Ca2Pd2Cu, film with its surfaces parallel to the (100) planes, thickness ≈ 7 Å, indices referred to the ordered cell, Sr substituted for the outermost Ca | HSE06 | WF: 2.84 eV
Rb2PdH2 in I4/mmm, (001) surface, 12.7 Å film | HSE06 | calculated Eg (direct): 2.073 eV
orthorhombic YCu3Ga2 in No. 65, neutral yttrium vacancy (V_Y), 36-atom supercell, elemental reference states | PET-MAD-S 1.6 (machine-learned potential) | formation enthalpy: 3.98 eV
WRu3Al2, film with its surfaces parallel to the (110) planes, film thickness ~8 Å, {110}-oriented with respect to the parent cubic axes, Cu in place of the outermost Al | PBEsol | DOS near EF (about ±0.2 eV): 0.875 states/eV per atom
tetragonal YMn2Si2 in No. 139, (100) face, film thickness 5.8 Å | optB86b-vdW | DOS near EF (about ±0.2 eV): 0.793 states/eV per atom | spin polarization P close to the Fermi level: -37.62 % | largest local magnetic moment (spin contribution): 2.556 μ_B
tetragonal In2Ga5Sb7 in No. 119 | HISS | calculated widest band gap in the vicinity of the Fermi level: 0.777 eV | calculated E_gap (HOMO-LUMO): 0.777 eV
InGa2AlSe6 in C2/c | r2SCAN (remark: doubtful: a label or description may not fit the structure that was computed) | length of lattice vector a: 12.65 Å | lattice parameter b: 11.59 Å | c: 6.696 Å | crystal density: 5.235 g cm⁻³ | ⟨dNN⟩: 2.452 Å | angle between the a and c axes of the conventional cell: 102.5 °
hexagonal La3NiIr2Zn3 in No. 189 | PBEsol | calculated band gap: 0.00 eV
tetragonal Si2C (disilicon carbide) in No. 141, germanium substitutional on carbon (Ge_C), 1 of 10 replaced | PBEsol | energy of substitution: 0.75 eV
SrIr2Ge2 in I4/mmm | HISS | DOS near EF (about ±0.2 eV): 0.191 states/eV per atom
monoclinic CoSi (cobalt monosilicide) in No. 12 | LDA | V/N: 11.3 Å³ per atom
trigonal Pt7Ag2 in No. 162, (0001) face, film thickness 13.8 Å | WC | DOS near EF (about ±0.2 eV): 1.243 states/eV per atom
hexagonal NbMoCN in No. 187 | r2SCAN-L | DOS near EF (about ±0.4 eV): 0.374 states/eV per atom
cubic KNa3Nb4O12 in No. 229 | SevenNet-l3i5+D3(BJ) (machine-learned potential) | Γ-point frequency of the computational cell's topmost phonon branch: 866.5 1/cm
SrAg2GaSn in Imm2, neutral Sr vacancy, 25-atom cell, from the pure elements | r2SCAN+SOC (remark: doubtful: it includes the strain energy of another functional's geometry) | formation enthalpy: 3.05 eV
infinite-layer SrCuO2, rhodium substitutional on strontium (Rh_Sr), 1 of 8 replaced | HSE06 | DOS near EF (about ±0.4 eV): 0.146 states/eV per atom